Simulation summary

At the DFT-PBEsol level, alpha-quartz SiO<sub>2</sub> (+0.5% [0001] uniaxial strain) shows an E<sub>strain</sub> of 0.105 meV atom⁻¹ and a uniaxial stress (tension positive) of 0.454 GPa.
According to DFT-PBEsol, MnAl [Pm-3m] (-0.8% biaxial strain in the (110) plane) (remark: doubtful) has an E<sub>strain</sub> of 1.576 meV atom⁻¹.
According to r²SCAN+D3(BJ), In<sub>5</sub>NP<sub>3</sub>As [Imm2] ([100] axis strained by -3%, remaining dimensions unchanged) has an E<sub>strain</sub> of 9.329 meV atom⁻¹ and a uniaxial stress (tension positive) of -4.330 GPa.
According to PET-MAD-S 1.6 (machine-learned potential), ordered Sc<sub>0.5</sub>Al<sub>0.5</sub>N [P4/mmm] (+2.4% isotropic strain within the (001) plane) has an E<sub>strain</sub> of 14.88 meV atom⁻¹ and a mean in-plane stress (negative in compression) of 9.386 GPa.
At the PET-MAD-S 1.6+D3(BJ) (machine-learned potential) level, AgCu<sub>2</sub>PS<sub>4</sub> [Pmn2<sub>1</sub>] ([010] axis strained by +2.4%, remaining dimensions unchanged) shows an E<sub>strain</sub> of 3.256 meV atom⁻¹ and a uniaxial stress (tension positive) of 2.351 GPa.
According to DFT (r2SCAN), Mg<sub>3</sub>NSb [Pm-3m] (+0.8% isotropic strain within the (001) plane) has an E<sub>strain</sub> of 1.102 meV atom⁻¹ and a mean in-plane stress (negative in compression) of 1.385 GPa.
According to DFT-PBEsol, CdMgZnSSe<sub>2</sub> [Cc] ([010] axis strained by +1.5%, remaining dimensions unchanged) has an E<sub>strain</sub> of 1.496 meV atom⁻¹ and a uniaxial stress (tension positive) of 1.308 GPa.
According to PET-MAD-S 1.6 (machine-learned potential), tetragonal rutile SnO<sub>2</sub> (+1.5% biaxial (100) strain at constant perpendicular cell length) has an E<sub>strain</sub> of 7.987 meV atom⁻¹ and a mean in-plane stress (negative in compression) of 6.795 GPa.
At the DFT (LDA) level, Sn3Ge2S10 [P-3m1] (-2.4% biaxial strain in the (0001) plane, other dimensions held) shows an E<sub>strain</sub> of 14.54 meV atom⁻¹ and a mean in-plane stress (negative in compression) of -4.935 GPa.
At the rigid-ion Morse (force field) level, SrCu<sub>2</sub>O<sub>2</sub> [I4<sub>1</sub>/amd] (+0.5% isotropic strain within the (001) plane) (remark: doubtful: it relaxed to a cell whose proportions differ from the given one's by over 8%) shows an E<sub>strain</sub> of 0.197 meV atom⁻¹ and a mean in-plane stress (negative in compression) of 0.459 GPa.
At the DFT-PBEsol level, Mg<sub>4</sub>Zn<sub>3</sub>O<sub>7</sub> [I4/mmm] (-3% isotropic strain within the (001) plane) shows an E<sub>strain</sub> of 18.20 meV atom⁻¹ and a mean in-plane stress (negative in compression) of -10.80 GPa.
At the DFT-PBEsol level, scheelite ScVO<sub>4</sub> (-0.75% isotropic strain within the (001) plane) shows an E<sub>strain</sub> of 1.259 meV atom⁻¹ and a mean in-plane stress (negative in compression) of -2.650 GPa.
At the DFT (r2SCAN) level, cubic spinel CdIn<sub>2</sub>O<sub>4</sub> (-1% [001] uniaxial strain) shows an E<sub>strain</sub> of 0.368 meV atom⁻¹ and a uniaxial stress (tension positive) of -0.834 GPa.
According to hybrid DFT (HSE06), CoPd3 [P4/mmm] (+2% biaxial strain in the (001) plane) (remark: doubtful) has an E<sub>strain</sub> of 71.65 meV atom⁻¹.
At the DFT-PBEsol level, ordered HgSe<sub>0.8</sub>Te<sub>0.2</sub> [R3m] ([0001] axis strained by +2.4%, remaining dimensions unchanged) shows an E<sub>strain</sub> of 4.129 meV atom⁻¹ and a uniaxial stress (tension positive) of 1.825 GPa.
At the DFT (r2SCAN) level, K<sub>4</sub>SiGeP<sub>4</sub> [I222] (+1% [001] uniaxial strain) shows an E<sub>strain</sub> of 0.357 meV atom⁻¹ and a uniaxial stress (tension positive) of 0.409 GPa.
According to DFT (r2SCAN), ZnIn<sub>2</sub>Se<sub>4</sub> [P-42m] (-2% isotropic strain within the (001) plane) has an E<sub>strain</sub> of 3.866 meV atom⁻¹ and a mean in-plane stress (negative in compression) of -1.160 GPa.
According to MACE-MPA-0 (machine-learned potential), Sc3Te2Se [P-3m1] (-1.5% uniaxial strain along [0001]) has an E<sub>strain</sub> of 0.891 meV atom⁻¹ and a uniaxial stress (tension positive) of -0.790 GPa.
At the DFT-PBEsol level, hexagonal La2O3 [P-3m1] (+1% uniaxial strain along [1-100]) shows an E<sub>strain</sub> of 0.442 meV atom⁻¹ and a uniaxial stress (tension positive) of 0.895 GPa.
According to DFT (r2SCAN), wurtzite CdS [P6<sub>3</sub>mc] (-1.5% [1-100] uniaxial strain) has an E<sub>strain</sub> of 0.942 meV atom⁻¹ and a uniaxial stress (tension positive) of -0.695 GPa.
At the TM level, Ba<sub>2</sub>AuSb [Fm-3m] (+1.5% isotropic strain within the (001) plane) shows an E<sub>strain</sub> of 3.402 meV atom⁻¹ and a mean in-plane stress (negative in compression) of 1.095 GPa.
According to r²SCAN+D3(BJ), HfS<sub>3</sub> [P2<sub>1</sub>/m] (+2% [100] uniaxial strain) has an E<sub>strain</sub> of 2.655 meV atom⁻¹ and a uniaxial stress (tension positive) of 2.012 GPa.
At the PET-OMat-S (machine-learned potential) level, AgAlSe2 [P3m1] (-1.5% biaxial strain in the (0001) plane, other dimensions held) shows an E<sub>strain</sub> of 4.286 meV atom⁻¹ and a mean in-plane stress (negative in compression) of -2.153 GPa.
According to DFT (r2SCAN), Zn<sub>3</sub>Al<sub>2</sub>S<sub>5</sub>Se [R3] (-1.5% biaxial (0001) strain at constant perpendicular cell length) has an E<sub>strain</sub> of 3.683 meV atom⁻¹ and a mean in-plane stress (negative in compression) of -1.909 GPa.